First-principles data

crystal	symmetry	case	theory	remark	result
AlN (aluminum nitride)	-	Pt_Al defect, μ_tot(q = -1) = 2 μB, μ_tot(q = -2) = 1 μB	HSE06	such barriers missed their lab check, and real ones can be far lower	Marcus capture barrier (electron capture at charge -1) 0.44 eV; Marcus capture barrier (hole capture at charge -2) 2.45 eV
monoclinic Ga2O3	-	H_i–Li_Ga center, Ga site, CN = 4 (O), d_avg = 1.84 Å, M = 1 μB (q = 0), 0 μB (q = -1)	HISS	the host also self-traps holes; such barriers missed their lab check, and real ones can be far lower	Marcus capture barrier (hole capture at charge -1) 0.05 eV
HfZrO4 (hafnium zirconium oxide)	Pc	H_i–W_Hf center, net magnetization 1 μB (q = 0), 2 μB (q = -1), metastable geometry for q = -1	HSE06	the carrier changes its orbital on the way; such barriers missed their lab check, and real ones can be far lower	Marcus capture barrier (electron capture at charge 0) 0.01 eV
zinc blende SiGe	-	V_Si–P_Si center, ordered alloy, total magnetic moment 1 μB for q = 0 and 2 μB for q = -1	DD-r2SCAN	the spin is unsure; the same atoms are lower as another defect; such barriers missed their lab check, and real ones can be far lower	Marcus capture barrier (hole capture at charge -1) 0.27 eV
monoclinic ZrO2	-	Y_Zr defect, μ_tot(q = 0) = 1 μB, μ_tot(q = -1) = 0 μB	HISS	the same atoms are lower as another defect; from an extrapolated curve; such barriers missed their lab check, and real ones can be far lower	Marcus capture barrier (electron capture at charge 0) 2.38 eV
Si	-	Pt_Si–Ge_Si center, μ_tot(q = 0) = 0 μB, μ_tot(q = -1) = 1 μB	HSE06	the spin is unsure; the pair isn't bound at some charges; the carrier changes its orbital on the way; such barriers missed their lab check, and real ones can be far lower	Marcus capture barrier (electron capture at charge 0) 0.01 eV
monoclinic HfO2	-	V_O–W_Hf center, 3-fold Hf-coordinated O site, mean distance 2.08 Å, total magnetic moment 2 μB for q = 0 and 3 μB for q = -1, metastable configuration for q = 0	r2SCAN	such barriers missed their lab check, and real ones can be far lower	Marcus capture barrier (electron capture at charge 0) 0.00 eV
4H-SiC	P63mc	V_C–F_C center, hk configuration on the C sublattice, M = 0 μB (q = +1) and 1 μB (q = 0), metastable geometry in the 0 charge state	r2SCAN	it has rearranged away from the named sites; such barriers missed their lab check, and real ones can be far lower	Marcus capture barrier (electron capture at charge +1) 0.03 eV; classical capture barrier from the configuration-coordinate curves (hole capture at charge 0) 1.77 eV; Marcus capture barrier (hole capture at charge 0) 1.24 eV